Simulation summary

Calculations on the reaction SiCl4(g) → SiCl3* + Cl* (dissociative adsorption) at the two atoms of the upper terrace's last dimer (bare Si and bare Si) on stepped silicon (001)-(2×1) surface, rebonded SB edge structure, all other surface sites capped by H (in-plane supercell area 4.73 nm²) with transition-state theory on rev-vdW-DF2//r2SCAN+rVV10 (remark: r2SCAN+rVV10 missed its lab check on barriers; a barrierless path may exist) yield a lg(k/s⁻¹), adsorbed state → TS, at 800 °C of 10.5 and a lg(k/s⁻¹), adsorbed state → TS, at 1000 °C of 10.8.
With a mean-field microkinetic model on rev-vdW-DF2 (worse than guessing on published processes), we obtain for thermal ALD of Ir on Ir(111) from Ir(CH2CHCH2)3, then N2H4 (doses: 10 Pa for 2 s then 100 Pa for 10 s, with 5 s purges) (remark: this model missed its lab check; the precursor already loosens a ligand as it lands; the model has no sink for the precursor's carbon, so any that stays limits growth; no growth of Ir, with solid C favoured; that may be false, as this functional puts deposition too far uphill) a net Ir gain per ALD cycle at a substrate temperature of 100 °C of 0.052 atoms/nm².
Calculations on the process ZrF(OH)(g) + e⁻ → Zr(OH)(g) + F⁺(g) + 2e⁻ with ωB97M-V//ωB97X-D3(BJ) (remark: not checked against measurements; a ground state's spin is unsure) yield a reaction threshold energy from thermochemistry at 0 K of 24.00 eV.
Calculations on the reaction [C2H3O2]* + HfCp(OMe)3 → OMe* + [C2H3O2]Hf(C5H5)(OMe)2* (HfCp(OMe)3 = (cyclopentadienyl)trimethoxohafnium) at a full inhibitor layer of acetic acid (bound by AcOH → C2H3O2* + ½ H2; 7.4 per nm²), less one molecule per cell, on W (110), bare (lateral cell area 1.48 nm², under 10 Pa of gas) with transition-state theory on rev-vdW-DF2//r2SCAN+rVV10 (remark: not checked against measurements; from a constrained structure, not a true saddle; the final products' energy is unknown; with estimated vibrations) yield a log10(net TOF / s⁻¹) at 150 °C, without competing reactions of -63.2, a log10(net TOF / s⁻¹) at 250 °C, without competing reactions of -52.5 and a log10(net TOF / s⁻¹) at 350 °C, without competing reactions of -45.3.
Calculations on an In atom (bonded to 6 O at 2.07 to 2.30 Å) in a-In–Ga–Zn–O with cation ratio In:Ga:Zn = 5:1:6 (undefected host, quenched structure no. 1) with r2SCAN with semicore states (remark: such values missed their lab check, which had only other elements; a learned potential made the glass) yield a ¹¹⁵In nuclear quadrupole coupling constant (C_Q) of 208 MHz.
With r2SCAN-D4/SMD//B3LYP-D4, we obtain for HF/H3PO4-induced Si–O scission in SiF3-OSi(OH)3 (a cluster mimicking SiO2) in aqueous medium (3 extra explicit H2O, [preassociated etchant] = 1 M, associative mechanism) (remark: this method missed its lab check) a ΔG of adduct intermediate IM4 with respect to the separate reactants at 25 °C of 19.6 kJ/mol, a ΔG of TS5 (Si–O cleavage) vs. separated reactants at 25 °C of 25.6 kJ/mol and a Gibbs energy ΔG of the post-reactive complex relative to the reactants at infinite separation (25 °C) of 8.1 kJ/mol.
Calculations on the band of the Si-O stretch of O bonded to Si and two Zr (mixed with the skeletal bend at Si bonded to three C and O; one mode per cell) at the reacting site after the step O-H* + SiMe3(NMe2) → O-SiMe3* + HNMe2 on hydroxylated (-111) face of monoclinic-phase ZrO2 with bridge-bonded OH at an areal density of 4.5 nm⁻² (1.3 nm² per periodic cell) with rev-vdW-DF2 (remark: not checked against measurements; the product may have lower forms) yield a surface-normal component of the infrared intensity per cell of 190 km/mol.
Calculations on vapor-phase HCl addition to MoOCl3 producing Mo(OH)Cl4 with CCSD(T)//ωB97X-D3(BJ) (remark: not checked against measurements; its basis overbinds saddles with such heavy atoms, so the barrier is probably too low) yield an activation enthalpy at 298 K relative to the separated reactants on the doublet surface of 60.6 kJ/mol.
Calculations on the reaction Hf* + TMEDA(g) → Hf(TMEDA)* (TMEDA = tetramethylethylenediamine) at a top Hf atom (originally bonded to 4 O and 3 Cl) on chlorinated (-111) facet of m-HfO2 carrying 9.2 Cl per square nanometre (1.31 nm² slab cell) with rev-vdW-DF2//r2SCAN+rVV10 (remark: not checked against measurements; includes the strain of a crowded layer; may include a rearrangement of the surface) yield a ΔE of ligand uptake of -2.14 eV.
With binary-encounter-Bethe (BEB) theory on Hartree-Fock orbitals with an ωB97M-V threshold, we obtain for gaseous GeMe4 (name: tetramethylgermane) (remark: not checked against measurements) a maximum total electron-impact ionization cross section of 15.8 Å² and an electron energy at the ionization cross section maximum of 69 eV.
With PBEsol + dilute-defect thermodynamics with r2SCAN vibrations, we obtain for interstitial aluminum in Pt2Al3 intermetallic (P-3m1, no. 164) (lowest-energy non-dumbbell interstitial found, in an open site) (remark: not checked against measurements) a lg c_d at thermal equilibrium, 400 °C, stoichiometric material, c_d per lattice site of -8.6, a log10 of the equilibrium defect site fraction (per lattice site) at 400 °C, 0.2 at.% Al excess of -4.8 and a log10 of the equilibrium defect site fraction (per lattice site) at 400 °C, 0.2 at.% Pt excess of -12.8.
Calculations on bismuth-doped HfO2 in the polar Pca2_1 phase, Bi on 12.5% of cation sites with compensating V_O on 3.12% of O sites (zero external stress, single Hf28Bi4O62 SQS cell, concerted ferroelectric switching by O migration across the cation layers via Pbcm) with PBEsol (remark: the same calculation in r2SCAN+rVV10 missed its lab check; real films switch at far lower fields) yield a homogeneous-switching coercive field from the path's steepest slope, forward of 18.1 MV/cm and a backward intrinsic coercive field (maximum-slope estimate from the switching path) of 15.7 MV/cm.